Simulation summary

Within HSE, tetragonal Cd4TeS3 (I-42m, tetragonal) is found to have a calculated bandgap energy of 1.8 eV.